formula  symmetry  case  method  remark  result
Cd3HgSe2Te2  Cmm2  S substituting for Te, 1 in 8  MACE-MPA-0 (machine-learned potential)  -  substitution energy -0.15 eV
ScAgSn₂Se₄  P2/m  neutral tin antisite on the scandium site, periodic cell with 32 atoms  DFT-PBEsol  -  calculated widest gap near the Fermi level 0.202 eV; calculated gap between filled and empty levels 0.000 eV
Mg₂TaN₃  Cmc2₁  (100) slab, film thickness 5.1 Å  rev-vdW-DF2  -  electron affinity 2.47 eV
ZnIn₂TiO₆  R3  nitrogen atom occupying an oxygen lattice site (3-fold site), sublattice concentration 1/24  HSE12  doubtful  calculated widest gap near the Fermi level 2.903 eV
L12 TiRh₃  -  -  MS-PBEl  -  density of states within about 0.2 eV of the Fermi level 0.821 states/eV per atom; mean Fermi velocity 4.264 10⁵ m/s
Nb₂W₃Mo₄  P3̄m1  -  PET-OMat-S (machine-learned potential)  -  energy of formation -0.09 eV per atom
Hf₂Zn  I4/mmm  -  DFT (r2SCAN)  -  volume 19.5 Å³ per atom
Sr₃In₇Ga₄  P1̄  cadmium atom occupying an indium lattice site (5-fold site), sublattice concentration 1/14  DFT (r2SCAN)  -  density of states within about 0.4 eV of the Fermi level 0.338 states/eV per atom